1. ordered Mg0.25Zn0.75SiO3 [C2, No. 5]: DFT (r2SCAN) avg. distance from Zn to its 4 NNs 1.938 Å, avg. distance from Mg to its 4 NNs 1.928 Å
2. Cs2Li2MgZnS4 [C222]: hybrid DFT (HSE06) avg. distance from Zn to its 4 NNs 2.402 Å
3. ordered Mg0.5Zn0.5ThN2 [Pmm2, No. 25]: hybrid DFT (HSE06) avg. distance from Zn to its 4 NNs 2.202 Å
4. ordered Mg0.75Zn0.25SiO3 [C2, No. 5]: DFT (r2SCAN) avg. distance from Zn to its 4 NNs 1.943 Å, avg. distance from Mg to its 4 NNs 1.931 Å
5. Cs2Au2ZnHgTe4 [C222]: DFT (r2SCAN) avg. distance from Zn to its 4 NNs 2.707 Å
6. ZnCdSb4 [Pc]: hybrid DFT (HSE06) avg. distance from Zn to its 4 NNs 2.693 Å, avg. distance from Cd to its 4 NNs 2.828 Å
7. Zn2WO4 [C2/c]: DFT (r2SCAN) avg. distance from Zn to its 4 NNs 2.173 Å
8. HgBeZn2S2Se2 [P2, No. 3]: hybrid DFT (HSE06) avg. distance from Zn to its 4 NNs 2.422 Å, avg. distance from Be to its 4 NNs 2.212 Å
9. Cd3ZnHgSe3Te2 [Cm]: DFT (r2SCAN) avg. distance from Zn to its 4 NNs 2.547 Å, avg. distance from Hg to its 4 NNs 2.784 Å
10. Be2ZnCd3Te6 [P1]: DFT-PBEsol avg. distance from Zn to its 4 NNs 2.643 Å
11. MnZnCo2Se4 [P-42m, No. 111]: DFT (r2SCAN) avg. distance from Zn to its 4 NNs 2.512 Å
12. ordered BeZn1.5Cd0.5Te3 [P1, No. 1]: DFT-PBEsol avg. distance from Zn to its 4 NNs 2.631 Å